When a Si atom (bonded to 2 O at 1.62 to 1.68 Å, 1 C at 1.94 Å and 1 Si at 2.43 Å; 1.3 Å from the defect's centre; 0.6 Å into the amorphous SiO2 from the interface) at an O vacancy (charge 0; 0.6 Å into the amorphous SiO2 from the interface) in a stack of SiO2 on 4H-SiC(11-20) is calculated with PBEsol ΔSCF on HSE06 geometries (remark: atoms' shifts narrowly missed their lab check; one small model of the interface; the frozen core made Si's shifts 12% too large in test molecules; includes this model's interface dipole), the Si 2p binding energy minus its average over interior sites of the 4H-SiC without the defect is 0.81 eV, the initial-state contribution to the Si 2p core-level shift relative to the mean line position inside defect-free 4H-SiC is 0.53 eV and the Si 2p CLS, final-state part (ref. mean line inside defect-free 4H-SiC) is 0.28 eV.

When the reaction Ti(CH3CH(CH3)O)4* → Ti(CH3CH(CH3)O)3(CH3C(CH3)O)* + H* on Si-terminated C54-TiSi2(111) precovered with 7.7 Cl per nm² (1.82 nm² cell) is calculated with rev-vdW-DF2 (remark: the surface itself rearranges; the layer rearranges into a higher form than its reference, and a lower one may exist; may include a further rebuilding of the surface), the stretched C-H bond length in the TS geometry (bond breaking) is 1.84 Å, the imaginary frequency of the transition state (magnitude, rigid slab) is 470 cm-1, the net Bader charge on the adsorbate in the activated complex is -0.50 e and the ZPVE correction to the forward barrier height is -0.14 eV.